Computed values

At the ωB97M-V//ωB97X-D3(BJ) level, removal of a neutral NH3 fragment from W(CO)5(NH3)⁺ in vacuum to leave W(CO)5⁺ (remark: not checked against measurements; far from the other functionals) shows a D(0 K) of 2.14 eV. According to ωB97M-V//ωB97X-D3(BJ), the gas-phase dissociation Mo(NtBu)2Me2⁻ → Mo(NtBu)2Me + CH3⁻ (remark: not checked against measurements) has a D(0 K) of 3.85 eV.